Q: What does PBEsol ΔSCF on r2SCAN+rVV10 geometries give for a surface Cu atom (bonded to H and 9 Cu, and to Al of the adsorbate; 0.1 Å above the adsorbate-free surface's top heavy atom; one of 2 alike) beside intact adsorbed AlH3(NEtMe2) on pristine copper (111) substrate (surface coverage 1.14 nm⁻²) (remark: its lab check passed, but had no case like this; at best metastable, as a reacted form is lower)?
A: The EB(Cu 2p3/2) (EF = 0, calibrated to one experimental line) is 933.26 eV and the binding energy offset of the copper 2p3/2 photoemission peak from the substrate's own peak is 0.45 eV.